Calculated properties

| formula | symmetry | case | method | lower limit of the electrochemical stability window vs. Al [V] | theoretical Al capacity of the first reduction plateau [mAh/g] |
|---|---|---|---|---|---|
| BaGeSi$_3$O$_9$ | P$\bar{6}$c2, hexagonal | metal: Al | DFT-r2SCAN | 1.43 | 245 |